Within LDA, a chlorine-on-sulfur substitution (Cl(S)) (site 1 of 3) in WMoS₃Te in No. 156 (1 of 12 replaced) (remark: doubtful: it includes the strain energy of another functional's geometry) is found to have a substitution energy E_sub of 1.48 eV.
A gold-on-zinc substitution (Au(Zn)) in CsCl-type MnZn (1 of 16 replaced) was studied in PET-OMat-S (machine-learned potential), where its substitution energy E_sub equals 0.05 eV.
A lithium-on-sodium substitution (Li(Na)) in rock-salt sodium fluoride (1 of 16 replaced) was studied in PBEsol, where its substitution energy E_sub equals -0.18 eV.
Within WC, W substituting for Ta in AlB2-type TaB2 in P6/mmm (1 in 8) (remark: doubtful: it includes the strain energy of another functional's geometry) is found to have a substitution energy E_sub of 1.70 eV.
An antimony-on-tin substitution (Sb(Sn)) in TiSnS₄ (titanium tin sulfide) in No. 74 (1 of 6 replaced) was studied in r2SCAN, where its substitution energy E_sub equals 0.70 eV.
An iodine-on-selenium substitution (I(Se)) (next to 1 Pt and 2 Sn) in SnPtS₂Se₂ in No. 6 (1 of 8 replaced) was studied in PET-MAD-S 1.6 (machine-learned potential) (remark: doubtful: it includes the strain energy of another functional's geometry), where its substitution energy E_sub equals 0.20 eV.
A nitrogen-on-phosphorus substitution (N(P)) in ordered AlP₀.₅As₀.₅ in No. 115 (1 of 8 replaced) was studied in LAK (remark: doubtful: it includes the strain energy of another functional's geometry), where its substitution energy E_sub equals 0.30 eV.
N substituting for O (next to 2 Mg and 4 Zn) in MgZnO2 in Pmmn (under -2% of biaxial strain in the (010) plane, 1 in 16) was studied in SevenNet-l3i5+D3(BJ) (machine-learned potential), where its substitution energy E_sub equals 4.07 eV.
Within PBE, a tin-on-tantalum substitution (Sn(Ta)) in B₂TaNbO₈ in No. 119 (1 of 4 replaced) is found to have a substitution energy E_sub of 6.93 eV.
Within r2SCAN, Mg substituting for Na in NaYS2 in R-3m (1 in 7) is found to have a substitution energy E_sub of 1.29 eV.
Within PBE, a tantalum-on-niobium substitution (Ta(Nb)) in niobium disulfide (NbS₂) in No. 194 (1 of 8 replaced) (remark: doubtful: it includes the strain energy of another functional's geometry) is found to have a substitution energy E_sub of -0.14 eV.
Within PET-OMat-S+D3(BJ) (machine-learned potential), a niobium-on-tungsten substitution (Nb(W)) (site 1 of 4) in WSeTe in No. 156 (1 of 12 replaced) is found to have a substitution energy E_sub of -1.32 eV.
An indium-on-tin substitution (In(Sn)) in ordered Sn₀.₅Ge₀.₅O₂ in No. 113 (1 of 4 replaced) was studied in SevenNet-l3i5+D3(BJ) (machine-learned potential), where its substitution energy E_sub equals 2.02 eV.
As substituting for Si (site 3 of 3) in Sn2GeSi5 in Cmm2 (1 in 20) was studied in PET-OMat-S (machine-learned potential), where its substitution energy E_sub equals 0.02 eV.
A lead-on-indium substitution (Pb(In)) in ordered Sc₀.₅In₀.₅N in No. 166 (-2% (0001) biaxial strain ({111} of the parent cubic lattice), 1 out of 7 replaced) was studied in SevenNet-0 (machine-learned potential), where its substitution energy E_sub equals 2.12 eV.
Within PBE, Na substituting for Ag in chalcopyrite AgGaS2 in I-42d (1 in 8) (remark: doubtful: it includes the strain energy of another functional's geometry) is found to have a substitution energy E_sub of -1.64 eV.